Simulation summary

According to r2SCAN, Cu6TaVS8 [P-4m2] has a bulk over shear modulus of 1.62, a longitudinal sound speed of 4.24 km/s, a transverse sound speed of 2.47 km/s, a mean sound speed of 2.74 km/s, a Debye temperature of 300 K and a minimum lattice thermal conductivity of 0.69 W/(m K).
According to r²SCAN+U, VZrSr2O6 [Pnma, no. 62] has a nearest neighbours (V–O) of 1.85 Å, a nearest neighbours (Zr–O) of 2.03 Å and a nearest neighbours (Sr–O) of 2.76 Å.
At the r2SCAN level, SnPd4Mn3 [I4/mmm, no. 139] shows a mean interband ε2 from 800 to 2500 nm of 40.
At the r2SCAN level, TaTi3C2 [R-3m, no. 166] shows a mean Bader basin volume (Ti) of 11.6 Å³, a mean Bader basin volume (Ta) of 19.5 Å³ and a mean Bader basin volume (C) of 13.0 Å³.
At the r2SCAN level, SnZnTeO6 [P-31c, no. 163] shows a shear modulus of 56.0 GPa, a Young's modulus of 148 GPa, a Poisson ratio of 0.32, a density of 6.45 g/cm³, a hydrostatic bulk modulus of 131 GPa and a universal anisotropy index of 1.2.
According to r2SCAN, ZnIrTeO6 [P-31c] has a nearest neighbours (Te–O) of 1.96 Å, a nearest neighbours (Ir–O) of 1.99 Å and a nearest neighbours (Zn–O) of 2.14 Å.
At the r²SCAN+rVV10 shifted to the HSE06 gap level, La3AsSe6 [Cmc21, no. 36] shows a refractive index at long wavelengths of 2.71, an electronic permittivity of 7.37, a refractive index at 589 nm of 3.13, a birefringence at long wavelengths of 0.045, a birefringence at 589 nm of 0.253 and an onset of direct absorption at 1 per μm of 2.27 eV.
According to r2SCAN, AlAg [Pmmn, no. 59] has a field gradient Vzz (Ag) of -2.81 ×10²¹ V/m², a field gradient's asymmetry (Ag) of 0.21, a field gradient Vzz (Al) of -1.30 ×10²¹ V/m², a field gradient's asymmetry (Al) of 0.81, a quadrupole coupling size (Al) of 4.60 MHz and a highest NQR line (Al) of 1.25 MHz.
According to r2SCAN, Ca2Pd4BiSb3 [P-4m2] has an electrons per atom (filled shells, Sb 5s) of 1.7, a band centre from the Fermi level (filled shells, Sb 5s) of -9.77 eV, an electrons per atom (filled shells, Sb 5p) of 3.8 and a band centre from the Fermi level (filled shells, Sb 5p) of -3.32 eV.
According to r2SCAN, Ti4GaSnC2 [P-6m2] has a permittivity at 633 nm (ε1) of 3.3 and a permittivity at 633 nm (ε2) of 20.
At the r2SCAN level, ZnRh6Mn [P4/mmm, no. 123] shows a volume of 14 Å³/atom.
According to r2SCAN, AgLuCaS3 [C2/m, no. 12] has a mean Bader basin volume (Ag) of 19.5 Å³, a mean Bader basin volume (Ca) of 14.0 Å³, a mean Bader basin volume (Lu) of 13.7 Å³ and a mean Bader basin volume (S) of 27.2 Å³.
At the r2SCAN level, Sc2MgS3 [Pnma, no. 62] shows a wavelength (dip in reflectance) of 470 nm and a reflectance (dip in reflectance) of 4 %.
At the r²SCAN+rVV10 level, C6H4BrNO3 [P21/c, no. 14] shows a nearest neighbours (C–H) of 1.08 Å, a nearest neighbours (O–N) of 1.24 Å, a nearest neighbours (C–C) of 1.35 Å, a nearest neighbours (C–O) of 1.35 Å and a nearest neighbours (C–Br) of 1.84 Å.
At the r2SCAN level, Nb2Ta9 [C2/m, no. 12] shows a volume of 18 Å³/atom.
At the r2SCAN level, Mg5GaSn [P4/mmm] shows an interband ε2 (3 eV) of 15 and an interband ε2 (5 eV) of 2.1.